vdW-DF2 predicts that HfZrGeSiO8 in Pm, monoclinic has a cell volume per atom of 11.5 A^3/atom.
DFT (LDA) predicts that LuNi2B2C in I4/mmm has a cell volume per atom of 10.0 A^3/atom.
PET-OMat-S (machine-learned potential) gives Si2CGe in P3m1, trigonal a cell volume per atom of 15.4 A^3/atom.
DFT-PBEsol predicts that Co3Fe in Pm-3m, cubic has a cell volume per atom of 10.6 A^3/atom.